We ran PBEsol on the (001) surface of rock-salt SnTe (Fm-3m) (15.7 Å film) and found that its IP is 4.1 eV. We ran PBE on the (101) LaMn2Si2 surface (No. 139) (11.1 Å film) (remark: doubtful: it includes the strain energy of another functional's geometry) and found that its surface energy per unit area is 1.8 J m⁻². When SrSi2 (No. 164) is calculated with PBEsol, the lowest Γ-point phonon frequency excluding acoustic modes (imaginary reported as negative) is 156.5 cm⁻¹. We ran PBE on Hf substituting for W (3-fold site) in Ti3W3Al2C4 (P-3m1) (11.1% Hf) and found that its unit-cell parameter a is 3.074 Å, its unit-cell edge length c is 18.65 Å, its mean distance between the dopant and its 3 nearest neighbours is 2.213 Å and its volumetric strain based on volume per atom is 0.872 %. We ran HSE06 on the (010) loellingite FeAs2 surface (17.6 Å film) (remark: doubtful: the step to a band edge, which was taken from another method's bands, may not hold here) and found that its IP is 5.5 eV. When ScInAl6N8 (No. 8) is calculated with r2SCAN, the mean atomic volume is 11 Å3/atom. We ran SevenNet-l3i5 (machine-learned potential) on Nb substituting for Ti in Ti2CSn MAX phase (P63/mmc) (under +1.6% of biaxial strain in the (0001) plane (on the ordered crystal's own axes), 1 in 16) and found that its substitution energy E_sub is 0.5 eV. When a neutral P vacancy in a sheet of Cu2WP2Cl2 (28-atom cell, from the pure elements) is calculated with PBEsol, the defect formation energy is 1.5 eV. When the (110) VPtSi surface (No. 216) (8.1 Å film) is calculated with PBEsol, the mean NN distance is 2.440 Å, the film thickness t from the outermost nuclear positions is 6.201 Å and the minimum distance between any two atoms is 2.363 Å. When a sheet of 2H-TaS2 (1 layer) is calculated with PBE (remark: doubtful: it includes the strain energy of another functional's geometry), the formation enthalpy is -1.1 eV atom⁻¹. When SiO2 (P6422) is calculated with LDA (remark: doubtful: it includes the strain energy of another functional's geometry), the formation enthalpy is -3.0 eV atom⁻¹. In the lab, SiO2 (cristobalite) shows a formation enthalpy of -3.142 eV/atom (298 K, marked uncertain). We ran rev-vdW-DF2 on the (100) ordered W0.5Mo0.5N surface (No. 44) (7.2 Å film) and found that its DOS within ~0.2 eV of EF is 0.645 states/eV per atom. When the (110) surface of TiSnS4 (Imma) (5.0 Å film) is calculated with PBEsol, the electron affinity (EA) is 5.3 eV. When a sheet of alpha-SnO (No. 129) (2 layers) is calculated with LDA (VWN), the calculated lowest direct bandgap is 2.170 eV. As measured, bulk SnO (P4/nmm) has a smallest direct gap of 2.27 eV. We ran PBE on nitrogen replacing germanium in zinc-blende Si0.5Ge0.5 (No. 216) (1 in 16) and found that its substitution energy E_sub is 1.6 eV. We ran PBEsol on Hf2ZrTiO8 (No. 6) and found that its unit-cell parameter a is 5.331 Å, its cell length b is 3.399 Å and its unit-cell edge length c is 7.578 Å.